Calculated properties

Compound, Case, Functional, Remark, d33 [pm/V], "Thin-film piezoelectric coefficient d33,f along c, substrate-clamped [pm/V]"
ZrO2 (polar orthorhombic Pca2₁) doped with La on 12.5% of the cation sublattice and charge-balanced by vacancies on 3.12% of O sites, "mechanically free, single Zr28La4O62 SQS, monodomain, long axis as 1, polarization as 3, sign of P taken from the fluorite reference", r²SCAN+rVV10, not checked against measurements; the polar phase is strongly distorted; functionals disagree widely, -0.8, -1.38